| crystal | space group | system | method | remark | electronic permittivity with the gap widened to HSE06's | static permittivity with the gap widened to HSE06's |
|---|---|---|---|---|---|---|
| LiH | Fm-3m | - | PBEsol, with the gap widened to HSE06's | - | 3.9 | 13.2 |
| Na$_2$PtH$_4$ | I4/mmm, no. 139 | - | PBEsol, with the gap widened to HSE06's | - | 3.2 | 6.5 |
| BeICl | P4$_2$/nmc, no. 137 | carriers: holes | PBEsol, with the gap widened to HSE06's | - | 3.4 | 4.7 |
| gold monochloride | Cmme, no. 67 | carriers: holes | PBEsol, with the gap widened to HSE06's | - | 4.9 | 5.6 |
| CaMg$_2$Sb$_2$ | P$\bar{3}$m1, no. 164 | carriers: electrons | PBEsol, with the gap widened to HSE06's | - | 9.7 | 16.5 |
| Rb$_2$ScInO$_4$ | P$\bar{3}$m1, no. 164 | carriers: electrons | PBEsol, with the gap widened to HSE06's | - | 3.6 | 16.8 |
| LiAlTe2 | I-42d | carriers: holes | PBEsol, with the gap widened to HSE06's | - | 5.6 | 7.7 |
| RbInO$_2$ | P6$_3$/mmc, no. 194 | carriers: electrons | PBEsol, with the gap widened to HSE06's | - | 3.7 | 10.6 |
| 2H β-gallium(II) selenide | - | carriers: electrons | PBEsol, with the gap widened to HSE06's | - | 6.6 | 8.8 |
| CsInO$_2$ | R$\bar{3}$m, no. 166 | carriers: electrons | PBEsol, with the gap widened to HSE06's | - | 4.1 | 15.2 |
| CsCl-type thallous iodide | - | - | PBEsol, with the gap widened to HSE06's | - | 6.3 | 72.7 |
| LiSmS2 | R-3m | carriers: both | PBEsol, with the gap widened to HSE06's | 4f levels left out | 5.5 | 22.1 |